Q: What does PBEsol give for Ba2LaIrO6 (R-3) (on the lattice of Ba2LaTaO6)?
A: The mean distance to the nearest neighbour is 2.183 Å and the mean distance from the Ir site to its 6 nearest neighbours is 1.979 Å.